DFT results

## Ni2CoMn (P4/mmm, tetragonal)
r2SCAN results
ε″ (interband, 0.5 eV): 18
ε″ (interband, 0.75 eV): 22
ε″ (interband, 1 eV): 23
ε″ (interband, 1.25 eV): 24
ε″ (interband, 1.5 eV): 21
ε″ (interband, 2 eV): 19

## TiPdSe2 (C2/m, monoclinic)
r2SCAN+rVV10 results
me*: 1.40 m_0